Computed values

When grain-boundary diffusion of C along the (11-23)[1-100] symmetric tilt boundary of hcp Ru is calculated with r2SCAN (remark: this method missed its lab check), the segregation energy, E_seg, with respect to the most stable bulk site in Ru (negative for attraction) is -1.21 eV.